* BaCo2As2 in I4/mmm, (101) surface, 11.0 Å film: PBEsol DOS within ~0.2 eV of E_F 0.821 states/eV per atom, spin polarisation of the electronic states near the Fermi level -7.23 %